Simulation summary

According to r2SCAN+rVV10, HBr on clean Pt(111) (coverage 0.94 per nm², reacted: split into Br (on Pt) and H (on Pt), 1 Br-H bond opened) has a shortest bond from adsorbate Br to surface Pt of 2.57 Å and a shortest bond from adsorbate H to surface Pt of 1.54 Å.